Al2 Ga2 Ge1 O8 (Cm, No. 8), neutral Al vacancy defect ($\mathrm{Vac_{Al}}$) (6-fold site), 26-atom cell, chemical potentials of the pure elements by PET-OMat-S (machine-learned potential) → energy of formation 12.19 eV
ordered Sn$_{0.375}$Si$_{0.625}$ (Amm2, No. 38), neutral Sn vacancy defect ($\mathrm{Vac_{Sn}}$) (next to 3 Si and 1 Sn), 32-atom supercell, Si-rich conditions by PBE (remark: doubtful: it includes the strain energy of another functional's geometry) → energy of formation 1.65 eV
Hf2 Se6 Ti1 (C2/m, No. 12), neutral Se vacancy defect ($\mathrm{Vac_{Se}}$) (next to 1 Hf and 2 Ti), 27-atom cell, chemical potentials of the pure elements by rev-vdW-DF2 → energy of formation 2.46 eV
Mo1 S3 Te1 Zr1 (P3m1, No. 156), neutral Mo-on-Zr antisite ($\mathrm{Mo_{Zr}}$) (site 2 of 2), 36-atom cell, chemical potentials of the pure elements by LDA (remark: doubtful: it includes the strain energy of another functional's geometry) → energy of formation 2.17 eV
hexagonal WC (P$\bar{6}$m2, No. 187), neutral W vacancy defect ($\mathrm{Vac_{W}}$), 36-atom supercell at -3% equibiaxial strain parallel to (0001), C-rich growth conditions by MACE-MPA-0 (machine-learned potential) → energy of formation 4.38 eV
Co2 Ni1 Si6 (P$\bar{3}$m1, No. 164), neutral Si-on-Ni antisite ($\mathrm{Si_{Ni}}$), 36-atom cell, chemical potentials of the pure elements by PW91 (remark: doubtful: it includes the strain energy of another functional's geometry) → energy of formation 3.10 eV
ordered In$_{0.75}$Ga$_{0.25}$Se$_{0.5}$S$_{0.5}$ (R3m, No. 160), neutral Ga vacancy defect ($\mathrm{Vac_{Ga}}$), +2.4% biaxial strain in the (0001) plane of the ordered structure, 32-atom supercell, referenced to the pure elements by LDA (remark: doubtful: it includes the strain energy of another functional's geometry) → energy of formation 2.22 eV
ordered Sn$_{0.5}$Ge$_{0.5}$O$_{2}$ (P2$_{1}$/c, No. 14), neutral Ge-on-Sn antisite ($\mathrm{Ge_{Sn}}$), 24-atom cell, chemical potentials of the pure elements by TPSS (remark: doubtful: it includes the strain energy of another functional's geometry) → energy of formation 1.19 eV
CdHgTe2 (P-4m2), neutral Hg interstitial, 32-atom cell, from the pure elements by PET-OMAD-S (machine-learned potential) → energy of formation 1.20 eV
CuCo2S4 (I41/amd), neutral Cu vacancy, 28-atom cell, from the pure elements by MACE-MPA-0 (machine-learned potential) → energy of formation 1.20 eV
body-centered cubic Li, neutral Li self-interstitial ($\mathrm{Li_{i}}$), 54-atom cell, chemical potentials of the pure elements by PBEsol → energy of formation 0.58 eV
Cd4 Mg1 Se6 Zn1 (Cm, No. 8), neutral Mg self-interstitial ($\mathrm{Mg_{i}}$), 36-atom cell, chemical potentials of the pure elements by SevenNet-l3i5 (machine-learned potential) → energy of formation 0.03 eV
skutterudite CoAs$_{3}$ (Im$\bar{3}$, No. 204), neutral Co self-interstitial ($\mathrm{Co_{i}}$), 32-atom supercell, Co-rich conditions by MACE-MPA-0+D3(BJ) (machine-learned potential) → energy of formation 1.25 eV
ordered Ge$_{0.125}$Si$_{0.875}$ (I$\bar{4}$2m, No. 121), neutral Si vacancy defect ($\mathrm{Vac_{Si}}$) (site 3 of 3), 32-atom supercell, Ge-rich conditions by r2SCAN → energy of formation 3.81 eV
Cu2Al3 (P-3m1), neutral Al-on-Cu antisite, 30-atom cell, Al-rich by MACE-MPA-0 (machine-learned potential) → energy of formation 0.99 eV
ordered In$_{0.4}$Al$_{0.6}$As (C2, No. 5), neutral In-on-As antisite ($\mathrm{In_{As}}$) (site 3 of 3), 40-atom cell, chemical potentials of the pure elements by PBE → energy of formation 3.16 eV